| formula | case | functional | remark | result |
|---|---|---|---|---|
| non-crystalline InGaZnO4 | Ga atom (bonded to 4 O and 1 H; to 4 O without the defect; 1.90 Å from the defect) at interstitial H (charge -1; as H on metal; nearest metals Zn at 1.6 Å, Ga at 1.9 Å, Zn at 2.7 Å, Zn at 3.0 Å and Zn at 3.6 Å) | LAK on r²SCAN geometries | such values missed their lab check; a learned potential made the glass; usually not the lowest form at this charge | quadrupole coupling C_Q of ⁷¹Ga -23.9 MHz |
| In-Ga-Zn oxide (amorphous, 1:4:1 metal atomic ratio) | Ga atom (bonded to 4 O at 1.83 to 1.88 Å), quenched structure 1, no defects | HSE06 on r²SCAN geometries | such values missed their lab check; a learned potential made the glass | quadrupole coupling C_Q of ⁷¹Ga 14.3 MHz |
| amorphous In-Ga-Zn oxide (In:Ga:Zn = 1:1:2) | Ga atom (bonded to 4 O at 1.85 to 1.94 Å), defect-free, quenched sample 1 | HSE06 on r²SCAN geometries | such values missed their lab check; a learned potential made the glass | quadrupole coupling C_Q of ⁷¹Ga 15.8 MHz |
| In-Ga-Zn oxide (amorphous, 2:2:1 metal atomic ratio) | Ga atom (bonded to 4 O at 1.80 to 1.86 Å), quenched structure 6, no defects | DFT-r2SCAN | such values missed their lab check; a learned potential made the glass | quadrupole coupling C_Q of ⁷¹Ga -16.5 MHz; field-gradient asymmetry η 0.72 |
| In-Ga-Zn oxide (amorphous, 1:3:2 metal atomic ratio) | Ga atom (bonded to 5 O; 2.44 Å from the defect) at an O vacancy (charge +2; the missing O was bonded to 3 Ga; nearest metals Ga at 1.9 Å, Ga at 1.9 Å, Ga at 2.4 Å, Zn at 2.7 Å and Zn at 3.1 Å) | HSE06 on r²SCAN geometries | such values missed their lab check; a learned potential made the glass | quadrupole coupling C_Q of ⁷¹Ga 21.1 MHz |
| In-Ga-Zn oxide (amorphous, 3:1:1 metal atomic ratio) | Ga atom (bonded to 4 O; to 5 O without the defect; 3.86 Å from the defect) at interstitial H (charge +1; as a hydroxyl; nearest metals Ga at 2.6 Å, In at 2.6 Å, In at 2.6 Å, In at 3.0 Å and Zn at 3.2 Å) | DFT-r2SCAN | such values missed their lab check; a learned potential made the glass | quadrupole coupling C_Q of ⁷¹Ga 8.2 MHz; field-gradient asymmetry η 0.54 |
| amorphous In-Ga oxide (In:Ga = 1:2) | Ga atom (bonded to 4 O at 1.81 to 1.88 Å) (the higher in coupling of 2 such), defect-free, quenched sample 1 | DFT-r2SCAN | such values missed their lab check; a learned potential made the glass | quadrupole coupling C_Q of ⁷¹Ga -11.4 MHz; field-gradient asymmetry η 0.78 |
| In-Ga-Zn oxide (amorphous, 1:2:1 metal atomic ratio) | Ga atom (bonded to 5 O; 3.65 Å from the defect) at an O vacancy holding one H (charge -1; as H on metal; the missing O was bonded to 1 In, 2 Ga and 1 Zn; nearest metals Ga at 1.6 Å, In at 1.8 Å, Ga at 2.1 Å, Zn at 2.6 Å and Zn at 3.6 Å) | HSE06 on r²SCAN geometries | such values missed their lab check; a learned potential made the glass; metals trap two of the electrons, and in HSE06 such forms are almost never as stable as charge +1 | quadrupole coupling C_Q of ⁷¹Ga 27.4 MHz |